Computed values

interstitial O near the interface of Al2O3 on cation-terminated In0.5Ga0.5As(001) (6.0 Å into the In0.5Ga0.5As from interface 2, the lower cation-terminated (001) face of In0.5Ga0.5As against Al2O3, bonded to 1 As + 1 Ga + 1 In at charge +2, bonded to 2 Ga + 2 In at charge -2) was studied in TASK (remark: one site in one model; shallow levels aren't counted), where its stable charge state q for E_F anywhere in the In0.5Ga0.5As band gap equals 0.00 e.

Within hybrid DFT (HSE06), an H interstitial near the interface of fully strained In0.5Ga0.5As on InP(001) (distance 3.1 Å into In0.5Ga0.5As from interface 1, bonding: 1 As at q = +1, 1 Ga at q = -1) (remark: one site in one model; shallow levels aren't counted) is found to have a stable charge state q for E_F anywhere in the In0.5Ga0.5As band gap of 1 e.